Calculations on Mg5HfAu6 (Immm, No. 71) with r²SCAN yield a spectral reflectance R(λ) at 450 nm of 71 %, a spectral reflectance R(λ) at 550 nm of 76 %, a spectral reflectance R(λ) at 633 nm of 77 % and a spectral reflectance R(λ) at 650 nm of 78 %.
With r²SCAN, we obtain for Ba3InGaGe2 (Imm2, No. 44) a spectral reflectance R(λ) at 450 nm of 45 %, a spectral reflectance R(λ) at 550 nm of 44 %, a spectral reflectance R(λ) at 633 nm of 43 % and a spectral reflectance R(λ) at 650 nm of 43 %.
With r²SCAN, we obtain for Sc6FeBi2 (P-62m, No. 189) a spectral reflectance R(λ) at 450 nm of 42 %, a spectral reflectance R(λ) at 550 nm of 43 %, a spectral reflectance R(λ) at 633 nm of 46 % and a spectral reflectance R(λ) at 650 nm of 47 %.
Calculations on HfNiGe (Pnma, No. 62) with r²SCAN yield a spectral reflectance R(λ) at 450 nm of 47 %, a spectral reflectance R(λ) at 550 nm of 49 %, a spectral reflectance R(λ) at 633 nm of 52 % and a spectral reflectance R(λ) at 650 nm of 53 %.